Computed values

crystal & method & result \\
\hline
film of cubic Au (100) on hexagonal Na$_3$Sb (0001), coincidence cell 3 & r2SCAN+rVV10 & shortest nearest-neighbor distance across the interface 2.65 Å; interface dipole potential 2.77 eV \\
film of cubic Al (111) on orthorhombic BaSiO$_3$ (001), coincidence cell 2 & r2SCAN+rVV10 & shortest nearest-neighbor distance across the interface 1.83 Å; interface dipole potential 2.67 eV \\
film of tetragonal Sn (110) on cubic BN (110) & r2SCAN+rVV10 & shortest nearest-neighbor distance across the interface 2.30 Å; interface dipole potential -0.372 eV \\
film of cubic YP (100) on cubic BAs (110) & r2SCAN+rVV10 & shortest nearest-neighbor distance across the interface 2.08 Å; interface dipole potential -0.888 eV \\
Im-3m Ta(100) on Pmn21 Cu2HgSiSe4(010) & r2SCAN+rVV10 & shortest nearest-neighbor distance across the interface 2.54 Å; interface dipole potential -0.681 eV \\
P63/mmc Re(0001) on R-3c Ga2O3(0001) & r2SCAN+rVV10 & shortest nearest-neighbor distance across the interface 2.38 Å; interface dipole potential 0.933 eV \\
film of tetragonal RbN$_3$ (001) on cubic Si (100) & r2SCAN+rVV10 & shortest nearest-neighbor distance across the interface 1.76 Å; interface dipole potential -0.720 eV \\
film of orthorhombic YGe$_3$ (010) on cubic Al (100) & r2SCAN+rVV10 & shortest nearest-neighbor distance across the interface 2.60 Å \\